Simulation summary

diamond cubic Si (Fd-3m), Al on Si's site, in its lowest form at each charge by r2SCAN meta-GGA -> isotropic principal value of the elastic dipole (positive if it expands the crystal) (charge -1, Fermi level at the valence band top) 3.2 eV